Computed values

MgInF5 (C2/c, #15) by HSE06 → calculated least direct gap 6.93 eV